| Crystal | Symmetry | Theory | Static dielectric constant κ |
|---|---|---|---|
| Al3P2As | I-4m2 | PBEsol | 10.9 |